DFT results

[AM05] Mg₂CdZn₃S₆ (Cm, no. 8), neutral S vacancy (next to 4 Zn), 24-atom cell, μ_i = μ_i(pure element): defect formation enthalpy ΔH_f = 4.49 eV
[SevenNet-l3i5 (machine-learned potential)] Pb₆SSeTe₄ (P1, no. 1), neutral Te vacancy (site 3 of 4), 36-atom cell, μ_i = μ_i(pure element): defect formation enthalpy ΔH_f = 1.39 eV
[optB88-vdW] La₃IrNi₂Sn₃ (P31m, no. 157), neutral Sn vacancy, 27-atom cell, μ_i = μ_i(pure element) (remark: doubtful: it includes the strain energy of another functional's geometry): defect formation enthalpy ΔH_f = 2.22 eV
[PBEsol] NaCaLuH6 (P-6), neutral Na-on-Lu antisite, 54-atom cell, from the pure elements: defect formation enthalpy ΔH_f = 6.60 eV
[r²SCAN+rVV10] Ba2ScPbO6 (Fm-3m), neutral Ba vacancy, 30-atom cell, from the pure elements: defect formation enthalpy ΔH_f = 10.73 eV
[HSE06] antifluorite potassium hexabromoiridate(IV), neutral K interstitial, 36-atom cell, μ_i = μ_i(pure element) (remark: doubtful: it includes the strain energy of another functional's geometry): defect formation enthalpy ΔH_f = -3.37 eV
[PBEsol] Ti2Co (I4/mcm), neutral Ti vacancy, 24-atom cell, Co-rich: defect formation enthalpy ΔH_f = 1.91 eV
[mBEEF] La₇In (Fm3̄m, no. 225), neutral In vacancy, supercell size: 32 atoms, chemical potential limit: La-rich (remark: doubtful: it includes the strain energy of another functional's geometry): defect formation enthalpy ΔH_f = 0.61 eV
[LDA] orthorhombic iron disulfide, neutral Fe interstitial, supercell size: 24 atoms, chemical potential limit: Fe-rich: defect formation enthalpy ΔH_f = 2.38 eV
[MS1] nickel selenide (NiSe) (P3̄m1, no. 164), neutral Se vacancy, supercell size: 36 atoms, chemical potential limit: Ni-rich (remark: doubtful: it includes the strain energy of another functional's geometry): defect formation enthalpy ΔH_f = 2.01 eV
[HSE06] Zn2SiGeP4 (I-4), neutral Zn-on-Ge antisite, 40-atom cell, from the pure elements (remark: doubtful: it includes the strain energy of another functional's geometry): defect formation enthalpy ΔH_f = 1.96 eV
[r2SCAN] NbMn₄In (F4̄3m, no. 216), neutral In vacancy, 24-atom cell, μ_i = μ_i(pure element): defect formation enthalpy ΔH_f = 3.12 eV
[r2SCAN] Ba₂Ag₃ZnAl₄ (P4̄m2, no. 115), neutral Al vacancy (site 1 of 3), 30-atom cell, μ_i = μ_i(pure element): defect formation enthalpy ΔH_f = 0.89 eV
[PBEsol] TaMoCN (P3m1, no. 156), neutral C-on-N antisite defect (next to 6 Ta), 32-atom cell, μ_i = μ_i(pure element): defect formation enthalpy ΔH_f = 2.05 eV
[rev-vdW-DF2] Ca2PtAuN (P4/mmm), neutral Pt-on-Au antisite, 30-atom cell, from the pure elements (remark: doubtful: it includes the strain energy of another functional's geometry): defect formation enthalpy ΔH_f = 0.09 eV
[PBEsol] BaPdTe (P6₃/mmc, no. 194), neutral Pd vacancy, 24-atom cell, μ_i = μ_i(pure element): defect formation enthalpy ΔH_f = 0.15 eV